Al2O3 (amorphous) on In2O3(001) (bixbyite), O atom (bonded to 1 Hf at 2.07 Å and 3 In at 2.15 to 2.41 Å; bonded to the added Hf; 2.4 Å into the bixbyite In2O3 from the interface) at Hf on In's site with added H (charge +2; 3.6 Å into the bixbyite In2O3 from the interface) in a stack by HSE06 ΔSCF (remark: atoms' shifts narrowly missed their lab check; one small model of the interface) => core-level O 1s binding-energy shift (relative to the mean line inside the bixbyite In2O3 without the defect) 0.97 eV
HfO2/SiO2 on Si0.75Ge0.25(001) strained to Si, O atom (bonded to 2 Si at 1.61 to 1.63 Å with an angle of 148°; 2.1 Å from the defect's centre; at the Si0.75Ge0.25/SiO2 interface at the channel's lower face) at a Si dangling bond (backed by two Ge and one O) with added Cl (charge 0; 0.5 Å into the amorphous SiO2 from the Si0.75Ge0.25/SiO2 interface at the channel's lower face) in a stack by r2SCAN ΔSCF on HSE06 geometries (remark: atoms' shifts narrowly missed their lab check; one small model of the interface; the alloy is an ordered stand-in) => O 1s core-level shift relative to the mean binding energy inside the defect-free amorphous SiO2 on the channel's upper face -1.09 eV
SiO2 on the polar faces of 4H-SiC (model 4), O atom (bonded to 1 H at 0.97 Å and 2 Si at 1.76 to 1.87 Å; bonded to the added H; 1.0 Å into the amorphous SiO2 from the interface at the Si face (0001) of 4H-SiC) at a regular C-C bond with added 2 H (charge +2; 0.1 Å into the 4H-SiC from the interface at the Si face (0001) of 4H-SiC) in a stack by HSE06 ΔSCF (remark: atoms' shifts narrowly missed their lab check; one small model of the interface; a bond of the stack has broken; the named bond stays whole, and another breaks) => ΔBE (O 1s, same atom, with defect minus without) 4.13 eV
indium zinc oxide (amorphous, 2 In per 1 Zn), O atom (neighbours Zn at 1.96 Å (which has 4 O), Zn at 2.01 Å (4 O), Zn at 2.09 Å (3 O), In at 2.11 Å (5 O); 2.73 Å from the defect) at an O vacancy holding one H (charge -1; as H on metal; the missing O was bonded to 2 In and 2 Zn; nearest metals Zn at 1.8 Å, In at 1.8 Å, Zn at 2.3 Å, In at 2.3 Å and Zn at 3.3 Å) by r2SCAN ΔSCF (remark: not checked against measurements; a learned potential made the glass; the structure isn't a minimum in HSE06; it may ionize in a larger cell; metals trap two of the electrons, and in HSE06 such forms are almost never as stable as charge +1; without the cell's charged background, about 0.2 eV higher per unit of positive charge) => O 1s chemical shift in binding energy, referenced to the average of all O sites in the defect-free film 0.08 eV
SiO2 (amorphous, 4.1 surface OH per nm²), O atom (in BHO; bonded to H and B; accepting an H bond from O, donating an H bond to O) of the adsorbed product of the step O-H* + O-B(OH)2* → (O)2B(OH)* + H2O (earlier: BCl3 binds at O-H and loses Cl as HCl, then H2O replaces the grafted group's Cl with OH, releasing HCl (twice)), adsorbate coverage of 0.69 per nm² by PBEsol ΔSCF on r2SCAN+rVV10 geometries (remark: not checked against measurements; one small patch, and a learned potential made the glass; the surface is metastable, as it has a lower form; the product may have lower forms) => O 1s CLS relative to O coordinated to 2 H in an isolated H2O molecule -1.09 eV
rutile GeO2, fluorine substitutional on oxygen neighboring an antimony substitutional on germanium (F_{O}–Sb_{Ge}), charge 0, atom: O with 2 Ge at 1.82 to 1.86 Å and 1 Sb at 2.05 Å, 2.1 Å from the defect by PBEsol ΔSCF on r2SCAN geometries (remark: such values missed their lab check) => O 1s core-level shift (CLS) referenced to the ideal bulk crystal -0.57 eV
amorphous In-Ga-Zn oxide (In:Ga:Zn = 3:2:1), O atom (neighbours Ga at 1.86 Å (which has 5 O), Zn at 2.05 Å (4 O), In at 2.14 Å (5 O), In at 2.30 Å (6 O); 2.92 Å from the defect) at an O vacancy holding two H (charge 0; as two H on metals; the missing O was bonded to 2 In and 2 Ga; nearest metals Ga at 1.6 Å, Ga at 1.9 Å, In at 2.9 Å, In at 3.4 Å and In at 3.5 Å) by r2SCAN ΔSCF (remark: not checked against measurements; a learned potential made the glass; includes a lasting rearrangement of the glass) => O 1s chemical shift in binding energy, referenced to the average of all O sites in the defect-free film 1.00 eV
amorphous Ga-Zn oxide (Ga:Zn = 1:1), O atom (of a hydroxyl; neighbours Zn at 2.01 Å (which has 3 O), Ga at 2.03 Å (4 O), Zn at 2.07 Å (4 O); H at 1.015 Å; 1.01 Å from the defect) at interstitial H (charge -1; as a hydroxyl; nearest metals Zn at 2.4 Å, Zn at 2.5 Å, Ga at 2.6 Å, Zn at 2.7 Å and Ga at 2.9 Å) by r2SCAN ΔSCF (remark: a learned potential made the glass; metals trap two of the electrons; without the cell's charged background, about 0.2 eV higher per unit of positive charge) => O 1s chemical shift in binding energy, referenced to the average of all O sites in the defect-free film 0.52 eV
amorphous Al2O3 on an amorphous In3GaZn2O8 substrate, O atom (bonded to 3 Al at 1.77 to 1.81 Å; 2.7 Å from the defect's centre; 1.1 Å into the amorphous Al2O3 from the interface) at an O vacancy (charge +2; 1.1 Å into the amorphous In3GaZn2O8 from the interface) in a stack by PBEsol ΔSCF on HSE06 geometries (remark: atoms' shifts narrowly missed their lab check; one small model of the interface; includes a wider rearrangement of the stack) => ΔE_B(O 1s) referenced to the average line position inside the a-Al2O3 layer without the defect 1.31 eV, initial-state component of the O 1s binding-energy shift, referenced to the average peak position inside the pristine a-Al2O3 1.32 eV, core-hole relaxation contribution to the O 1s chemical shift vs. the defect-free a-Al2O3 interior average -0.01 eV
amorphous In-Ga-Zn oxide (In:Ga:Zn = 2:1:3), O atom (of a hydroxyl; neighbours Ga at 2.02 Å (which has 6 O), Zn at 2.08 Å (4 O); H at 0.987 Å; 0.99 Å from the defect) at interstitial H (charge +1; as a hydroxyl; nearest metals Zn at 2.3 Å, Ga at 2.5 Å, Ga at 2.6 Å, In at 2.6 Å and In at 2.9 Å) by HSE06 ΔSCF on r2SCAN geometries (remark: a learned potential made the glass; without the cell's charged background, about 0.2 eV higher per unit of positive charge) => O 1s chemical shift in binding energy, referenced to the average of all O sites in the defect-free film 1.19 eV
amorphous Al2O3 on an amorphous InGa3Zn2O8 substrate, O atom (bonded to 3 Al at 1.79 to 1.97 Å; 3.6 Å from the defect's centre; 2.5 Å into the amorphous Al2O3 from the interface) at an O vacancy with added 2 H (charge +2; 0.1 Å into the amorphous Al2O3 from the interface) in a stack by PBEsol ΔSCF on HSE06 geometries (remark: atoms' shifts narrowly missed their lab check; one small model of the interface; includes a wider rearrangement of the stack) => ΔE_B(O 1s) referenced to the average line position inside the a-Al2O3 layer without the defect 0.40 eV, initial-state component of the O 1s binding-energy shift, referenced to the average peak position inside the pristine a-Al2O3 0.64 eV, core-hole relaxation contribution to the O 1s chemical shift vs. the defect-free a-Al2O3 interior average -0.24 eV
amorphous oxide with a metal composition of In:Ga:Zn = 5:1:6, O atom (of a hydroxyl; neighbours Zn at 2.02 Å (which has 4 O), In at 2.12 Å (5 O), In at 2.37 Å (6 O); H at 0.972 Å; 0.97 Å from the defect) at two interstitial H from a split H2 (charge 0; as one H on metal and a hydroxyl; the metals nearest to either H are Zn at 1.7 Å, Zn at 1.8 Å, In at 2.7 Å, Zn at 2.7 Å and Zn at 2.7 Å) by HSE06 ΔSCF on r2SCAN geometries (remark: a learned potential made the glass) => O 1s chemical shift in binding energy, referenced to the average of all O sites in the defect-free film 2.01 eV
pristine p(2×2)-reconstructed Ge(100) with buckled dimers, O atom (bonded to Mo) of intact adsorbed MoOCl4, adsorbate coverage of 0.78 per nm² by HSE06 ΔSCF on r2SCAN+rVV10 geometries (remark: not checked against measurements; at best metastable, as a reacted form is lower; less sure, as electrons probably drifted into a level that the hole pulls down) => chemical shift ΔE_b of the oxygen 1s binding energy relative to oxygen bonded to molybdenum in MoOCl4 vapour -2.70 eV
Hf0.5Zr0.5O2/SiO2 on Si(001), O atom (bonded to 3 Zr at 2.04 to 2.48 Å; 2.4 Å from the defect's centre; 3.7 Å into the amorphous Hf0.5Zr0.5O2 from the SiO2/Hf0.5Zr0.5O2 interface nearest the channel's lower face) at an O vacancy (charge 0; 2.8 Å into the amorphous Hf0.5Zr0.5O2 from the SiO2/Hf0.5Zr0.5O2 interface nearest the channel's lower face) in a stack by r2SCAN ΔSCF on HSE06 geometries (remark: atoms' shifts narrowly missed their lab check; one small model of the interface; a final state kept from drawing electrons into an empty level; includes this model's interface dipole) => O 1s core-level shift relative to the mean binding energy inside the defect-free amorphous SiO2 on the channel's upper face -1.75 eV
hexagonal La2O3 (P-3m1), F on O's site next to Ge on La's site, charge +2, on the O site with 6 La at 2.73 Å, atom: O with 1 Ge at 1.78 Å and 3 La at 2.59 to 2.87 Å, 1.8 Å from the defect by PBEsol ΔSCF on r2SCAN geometries (remark: such values missed their lab check) => O 1s BE shift referenced to the same crystallographic site in the pristine host 1.28 eV, O 1s core-level binding energy shift relative to the average over O sites in the perfect crystal 1.41 eV
amorphous oxide with a metal composition of In:Ga:Zn = 1:4:1, O atom (of those within 4 Å) whose 1s level changes most at an O vacancy (charge 0) by r2SCAN ΔSCF (remark: not checked against measurements; a learned potential made the glass; some sites may ionize in a larger cell; some sites include a lasting rearrangement of the glass) => site-averaged O 1s CLS in 1 In + 1 Ga + 1 Zn coordination (3 sites, site BE minus mean O BE in the defect-free film) -0.65 eV
indium gallium oxide (amorphous, 2 In per 1 Ga), O atom (neighbours In at 2.05 Å (which has 5 O), In at 2.06 Å (5 O), In at 2.16 Å (6 O); 2.6 Å from the defect) at an O vacancy (charge +2; the missing O was bonded to 4 In; nearest metals In at 2.3 Å, In at 2.4 Å, In at 2.5 Å, In at 2.8 Å and In at 3.0 Å) by r2SCAN ΔSCF (remark: not checked against measurements; a learned potential made the glass; without the cell's charged background, about 0.2 eV higher per unit of positive charge) => O 1s chemical shift in binding energy, referenced to the average of all O sites in the defect-free film 0.63 eV
amorphous HfO2 on amorphous Al2O3, O atom (bonded to 3 Hf at 2.04 to 2.36 Å; 4.7 Å from the defect's centre; 3.3 Å into the amorphous HfO2 from the other interface) at an O vacancy (charge 0; 4.1 Å into the amorphous HfO2 from the interface) in a stack by PBEsol ΔSCF on HSE06 geometries (remark: atoms' shifts narrowly missed their lab check; one small model of the interface) => ΔE_B(O 1s) referenced to the average line position inside the a-HfO2 layer without the defect -0.35 eV, initial-state component of the O 1s binding-energy shift, referenced to the average peak position inside the pristine a-HfO2 -0.23 eV, core-hole relaxation contribution to the O 1s chemical shift vs. the defect-free a-HfO2 interior average -0.12 eV
HfZrO4 (Pc), La on Zr's site next to Si on Hf's site, polar orthorhombic phase, Hf and Zr in alternate (001) planes, charge -1, atom: O with 1 Si at 1.65 Å, 1 Zr at 2.19 Å and 1 La at 2.40 Å, 1.7 Å from the defect by r2SCAN ΔSCF (remark: such values missed their lab check) => O 1s BE shift referenced to the same crystallographic site in the pristine host 0.40 eV, O 1s core-level binding energy shift relative to the average over O sites in the perfect crystal 0.18 eV, O 1s BE shift due to initial-state effects, relative to the same lattice site in the pristine bulk -0.04 eV, screening contribution to the O 1s binding-energy shift with respect to the corresponding site in the pristine crystal 0.44 eV
amorphous HfO2 on amorphous SiO2, O atom (bonded to 1 H at 0.96 Å and 3 Hf at 2.21 to 2.62 Å; bonded to the added H; 1.7 Å into the amorphous HfO2 from the interface) at an O vacancy with added H (charge +3; 0.9 Å into the amorphous HfO2 from the interface) in a stack by r2SCAN ΔSCF on HSE06 geometries (remark: atoms' shifts narrowly missed their lab check; one small model of the interface; includes a wider rearrangement of the stack; atoms move off their sites; the passivant doesn't stay bonded at the defect) => ΔBE (O 1s, same atom, with defect minus without) 1.88 eV
amorphous In-Zn oxide (In:Zn = 1:2), O atom (neighbours Zn at 1.96 Å (which has 4 O), Zn at 1.99 Å (4 O), In at 2.17 Å (6 O), In at 2.21 Å (5 O); 2.61 Å from the defect) at interstitial H (charge -1; as H on metal; nearest metals Zn at 1.8 Å, In at 2.0 Å, Zn at 2.8 Å, Zn at 3.0 Å and In at 3.0 Å) by HSE06 ΔSCF on r2SCAN geometries (remark: not checked against measurements; a learned potential made the glass; usually not the lowest form at this charge; without the cell's charged background, about 0.2 eV higher per unit of positive charge) => O 1s chemical shift in binding energy, referenced to the average of all O sites in the defect-free film -0.58 eV
bare m-ZrO2(-111) surface, O atom (in ClOS; bonded to S, and to Zr of the surface) of reacted SOCl2 (split into ClOS (on O and Zr) and Cl (on Zr)), adsorbate coverage of 0.75 per nm² by HSE06 ΔSCF on r2SCAN+rVV10 geometries (remark: not checked against measurements; other products may be lower) => chemical shift ΔE_b of the oxygen 1s binding energy relative to oxygen bonded to sulfur in SOCl2 vapour -1.39 eV
amorphous In2O3, O atom (of a hydroxyl; neighbours In at 2.16 Å (which has 6 O), In at 2.28 Å (5 O), In at 2.40 Å (6 O); H at 1.028 Å; 1.03 Å from the defect) at interstitial H (charge -1; as a hydroxyl; nearest metals In at 2.3 Å, In at 2.7 Å, In at 2.7 Å, In at 2.8 Å and In at 3.1 Å) by LAK ΔSCF on r2SCAN geometries (remark: a learned potential made the glass; it may ionize in a larger cell; metals trap two of the electrons, and in HSE06 such forms are almost never as stable as charge +1; includes a lasting rearrangement of the glass; without the cell's charged background, about 0.2 eV higher per unit of positive charge) => O 1s chemical shift in binding energy, referenced to the average of all O sites in the defect-free film 0.56 eV
SiO2 on Si(111), O atom (bonded to 2 Si at 1.63 to 1.64 Å with an angle of 150°; 0.0 Å from the defect's centre; 4.2 Å into the amorphous SiO2 from the interface) at an O dangling bond (backed by one Si) (charge +1; 4.2 Å into the amorphous SiO2 from the interface) in a stack by HSE06 ΔSCF (remark: atoms' shifts narrowly missed their lab check; one small model of the interface; atoms move off their sites; the defect has rebonded away from its first site; not converged with the cell's size) => ΔBE (O 1s, same atom, with defect minus without) -0.29 eV